Computed values

formula  symmetry  case  theory  result  observed
MnAgCu2  R-3m  at 15 GPa  OFR2  density of states within about 0.4 eV of the Fermi level 0.379 states/eV per atom; largest spin moment on one atom 3.742 μB  -
Pd₂Cu₇Sn₃  P3m1, trigonal  -  DFT-PBEsol  density of states within about 0.4 eV of the Fermi level 0.269 states/eV per atom  -
CuPTe₃  P4₂/mnm, tetragonal  -2.25% biaxial strain in the (001) plane  MS-PBEl  density of states within about 0.4 eV of the Fermi level 0.430 states/eV per atom  -
FeCoNi  Pnma, orthorhombic  -  DFT-PBEsol  density of states within about 0.4 eV of the Fermi level 1.308 states/eV per atom; spin polarisation near the Fermi level -25.86 %; shear modulus (Hill average) 83.56 GPa; Young's modulus (Hill average) 222.7 GPa; largest spin moment on one atom 2.490 μB; Poisson's ratio (Hill average) 0.333  FeCoNi (Fm-3m): shear modulus 60 GPa (polycrystal), Poisson's ratio 0.35 (polycrystal); FeCoNi (fcc, Fm-3m): Young's modulus 162.3 GPa (tensile test)
Mn₂IrCo₂PdAl₂  P4̄m2, tetragonal  -  optPBE-vdW  density of states within about 0.4 eV of the Fermi level 0.421 states/eV per atom; spin polarisation near the Fermi level 50.52 %; largest spin moment on one atom 3.191 μB  -
Ti₂FeAuCo₂Al₂  P4̄m2, tetragonal  -0.75% biaxial strain in the (001) plane  DFT-r2SCAN  density of states within about 0.4 eV of the Fermi level 0.325 states/eV per atom; largest spin moment on one atom 1.480 μB  -
Ti2V4MoWSi4  Cm  -  AM05  density of states within about 0.4 eV of the Fermi level 0.740 states/eV per atom  -
Nb₃SnS₅Se₃  P3m1, trigonal  at 1 GPa  r2SCAN+rVV10  density of states within about 0.4 eV of the Fermi level 0.481 states/eV per atom  -